Q: What does TM give for Sc<sub>6</sub>Se<sub>3</sub>Te<sub>2</sub>O (C2/m, #12) (remark: doubtful: it includes the strain energy of another functional's geometry)?
A: The ΔH<sub>mix</sub> relative to Sc<sub>2</sub>SeTe (R-3m) and Sc<sub>2</sub>SeO (R-3m) is 79.44 meV per atom.

Task: estimate the HSE12s result for MnCo2Al (Fm-3m) (remark: doubtful).
Answer: lowest q = 0 optical phonon frequency ν<sub>opt</sub> (minus sign if imaginary) 176.1 cm⁻¹

Task: estimate the HSE06 result for SnMgSeTe (P6<sub>3</sub>mc, #186).
Answer: calculated smallest valence-to-conduction band gap at the same k-point 1.728 eV

Task: estimate the LDA result for La<sub>4</sub>Cu<sub>2</sub>LiZnSi<sub>4</sub> (Imm2, #44) (remark: doubtful: it includes the strain energy of another functional's geometry).
Answer: ΔH<sub>mix</sub> relative to La<sub>2</sub>CuZnSi<sub>2</sub> (P-6m2) and La<sub>2</sub>CuLiSi<sub>2</sub> (P-6m2) 0.974 meV per atom

Q: What does PET-MAD-S 1.6 (machine-learned potential) give for BaCdOPo (P6<sub>3</sub>mc, #186)?
A: The volume is 29.0 Å³ per atom.

Task: estimate the revM06 result for KBiO<sub>2</sub> (C2/c, #15).
Answer: calculated band gap 4.48 eV

Q: What does PBEsol give for CaCu<sub>3</sub>Si (I4mm, #107)?
A: The lowest q = 0 optical phonon frequency ν<sub>opt</sub> (minus sign if imaginary) is 66.02 cm⁻¹.

Q: What does PBEsol on HSE06 bands + spin-orbit coupling give for wurtzite zinc telluride (P6<sub>3</sub>mc, #186) (+3.6% shear, axes [11-20] and [0001])?
A: The one-third of the trace of the electron mobility tensor at 300 K is 1255 cm2/V·s and the Tr(μ<sub>h</sub>)/3 at T = 300 K is 185.4 cm2/V·s.
Measurements on unstrained ZnTe (zinc blende, F-43m) find a hole mobility of 100 cm²/(V s) (approximate). Measurements on unstrained ZnTe (zincblende, F-43m) find an electron mobility of 340 cm²/(V s) (300 K, intrinsic).

Q: What does r2SCAN give for Li<sub>3</sub>BrI<sub>2</sub> (I4/mmm, #139)?
A: The highest phonon frequency at q = 0 for the cell used in the calculation is 269.2 cm⁻¹.

Task: estimate the r²SCAN+D3(BJ) result for Hf<sub>4</sub>VS<sub>6</sub>Se<sub>4</sub> (P3m1, #156) (using the Hf<sub>4</sub>ZrS<sub>6</sub>Se<sub>4</sub> cell parameters).
Answer: net magnetic moment μ 0.07 μB per atom

Q: What does PBEsol give for ordered In<sub>0.5</sub>Al<sub>0.5</sub>Sb (R3m, #160) (+1.5% biaxial (0001) strain at constant perpendicular cell length)?
A: The strain energy is 4.475 meV per atom and the mean in-plane stress σ<sub>∥</sub> (positive = tensile) is 1.637 GPa.

Task: estimate the MS-B86bl result for TaTiMoS<sub>6</sub> (P3m1, #156).
Answer: density of electronic states g(E) within roughly 0.2 eV on either side of the Fermi level 0.377 states/eV per atom